Calculated properties

compound, symmetry, case, functional, remark, result, observed
Ni2In-type MnCoGe, -, -, HSE03, -, calculated band gap Eg 0.00 eV, -
hafnium germanate, "Cmmm, No. 65", at a pressure of 10 GPa, HSE06 hybrid DFT, -, calculated minimum direct energy gap 3.594 eV, -
In6Sb2SeS3, "Amm2, No. 38", -, PET-OMAD-S (machine-learned potential), -, heat of formation -0.33 eV/atom, -
Pt3S8, R-3, -, vdW-DF2, -, mean atomic volume 20.6 Å^3/atom, -
In3BN2P2, "P-4m2, No. 115", -, BEEF-vdW, -, mean atomic volume 17.3 Å^3/atom, -
ZrPt4Sn, F-43m, -, HSE06 hybrid DFT, -, lowest q = 0 optical phonon frequency ν_opt (minus sign if imaginary) -80.13 cm-1, -
TiMo2, Fd-3m, -, HSE06 hybrid DFT, doubtful: it includes the strain energy of another functional's geometry, heat of formation 0.01 eV/atom, -
CuAu-ordered copper aluminum selenide, -, -, r²SCAN+D3(BJ), without LO-TO splitting, top zone-centre optical mode 379 cm-1, -
Mg3AlGaSe6, "R3m, No. 160", "uniaxial [1-100] strain of +3%, laterally clamped", rVV10, without LO-TO splitting, top zone-centre optical mode 333 cm-1, -
Ta3In, "P4/mmm, No. 123", -, SCAN, -, DOS within ~0.2 eV of EF 0.548 states/eV per atom; Fermi velocity averaged over the Fermi surface 3.827 10⁵ m/s, -
Ba2TeI2, "R-3m, No. 166", -, AK13, -, electron effective mass m* 1.10 m₀, -
ordered W0.5Mo0.5Pt2, "P4/mmm, No. 123", uniaxially strained by +0.8% along [001], SevenNet-l3i5 (machine-learned potential), -, mean atomic volume 15.7 Å^3/atom, -
Ga3AlNAs3, Pm, +0.5% biaxial strain in the (001) plane, B3LYP, -, ΔE vs. the undeformed cell 0.737 meV atom⁻¹; avg. in-plane stress (+ = tension) 0.955 GPa, -
Ti4CuHg3, "I4/mmm, No. 139", -, RPA@PBEsol, doubtful: it includes the strain energy of another functional's geometry, energy relative to the composition-weighted average of TiHg and TiCu in their P4/mmm forms 33.20 meV atom⁻¹, -
In2O3, Pbcn, -, HSE06 hybrid DFT, -, calculated band gap Eg 2.53 eV, In2O3 (Ia-3): band gap = 2.6 eV
CsKWO2F4, "Cm, No. 8", -, r2SCAN meta-GGA, -, longest O bond length in the first coordination shell 1.804 Å, -
Cs2TeI4, I4/mmm, -, SCAN+rVV10, -, electron effective mass m* 0.51 m₀, -
MgAgSeSO6, "Cm, No. 8", -, HSE06 hybrid DFT, doubtful: the cell and its end members may not have kept one structure, energy relative to the composition-weighted average of MgAgSe2O6 and MgAgS2O6 in their C2/m forms 41.53 meV atom⁻¹, -
InGaAl4P2As4, "Cm, No. 8", under biaxial strain of +3% in the (100) plane, r2SCAN meta-GGA, -, static relative permittivity 11.6, -
IrPdMg2, "Fm-3m, No. 225", -, DFT (PBEsol), -, mean atomic volume 15.0 Å^3/atom, -
TiTaN2, "P-3m1, No. 164", cell parameters taken from HfTaN2, optB88-vdW, -, DOS within ~0.2 eV of EF 0.613 states/eV per atom; Fermi velocity averaged over the Fermi surface 3.214 10⁵ m/s, -
Cs2AlF5, P4/mmm, -, SCAN, -, heat of formation -3.54 eV/atom, -
Mg2LiAg, "Fm-3m, No. 225", -, BEEF-vdW, -, heat of formation -0.19 eV/atom, -
MgCdAs4, P2221, 2 + 2 superlattice, DFT (PBEsol), -, mean atomic volume 24.2 Å^3/atom, -